cubic Hf-Zr-Fe-Al compound HfZrFeAl (space group F4̄3m) was studied in DFT (PBE), where its density of states N(E) averaged over approximately E_F ± 0.2 eV equals 1.372 states/eV per atom and its mean Fermi speed equals 1.867 10⁵ m/s.